DFT results

According to harmonic transition-state theory on optB88-vdW//rev-vdW-DF2, the reaction AlH3(N(CH3)3)* → AlH2(N(CH3)3)* + H* on Al/Ni-terminated NiAl(110) precovered with 2.4 dmap per nm² (1.64 nm² cell, dmap: 1-dimethylamino-2-propoxide) (remark: the same calculation in rev-vdW-DF2 missed its lab check on clean surfaces' barriers; the layer has a lower arrangement that the search missed; any barrier to entering the layer is left out; may be too fast, as any rise to the separated fragments isn't counted) has a decadic logarithm of the reactive sticking coefficient at 300 °C in the absence of blocking by the layer of 0.0.
At the rev-vdW-DF2 level, the decomposition of surface-bound HCOOH to surface-bound CHOH and O on Mo(110) with 2.7 coadsorbed N(CH<sub>3</sub>)<sub>2</sub> per nm² (1.12 nm² surface supercell) (remark: this method missed its lab check on clean surfaces' barriers; the barrier may be too high, as the path starts above the reactants' lowest state; any barrier to entering the layer is left out) shows an E<sub>a</sub>,app (from the gas-phase reactant) of -1.23 eV.